Simulation summary

Bi3SbTe6 in Cm, monoclinic, 2D form, 2 monolayers | DFT-LDA | electron effective mass m*: 0.08 mₑ
Rb2ClF in P4/mmm, tetragonal | PBE+D3 | electron effective mass m*: 0.47 mₑ